First-principles data

- pristine ruthenium (0001) substrate, surface Ru atom (bonded to 9 Ru, and to 2 O of the adsorbate; 0.1 Å above the adsorbate-free surface's top heavy atom) beside the adsorbed product of the step RuO4 → RuO3* + O*, coverage 0.99 per nm²: RPBE ΔSCF on r2SCAN+rVV10 geometries (remark: its lab check passed, but had no case like this; the product may have lower forms) binding energy E_b of the ruthenium 3d5/2 level with respect to the Fermi energy after calibration to one experimental line 280.00 eV, binding energy offset of the ruthenium 3d5/2 photoemission peak from the substrate's own peak 0.00 eV